Computed values

[r2SCAN] YCoGa₅ [P4/mmm, tetragonal], neutral native Co interstitial (Coᵢ), 28-atom supercell (remark: doubtful): total magnetic moment per cell = 1.575 μB, maximum spin magnetic moment on a single atom = 1.296 μB